[DD-PBE0 on HSE06 geometries] monoclinic HfO2, Hf-site Ba neighboring Hf-site Ta, charge 0, spin 1/2, about C1 symmetry, nucleus: Hf with 7 O at 1.97 to 2.45 Å, 2.27 Å from the atom with the most spin (remark: this charge is never the stable one; the isotropic part lacks core polarization): isotropic hyperfine coupling constant of ¹⁷⁷Hf = -20.7 MHz, ¹⁷⁷Hf anisotropic hyperfine parameter b (A∥ = a + 2b) = -0.57 MHz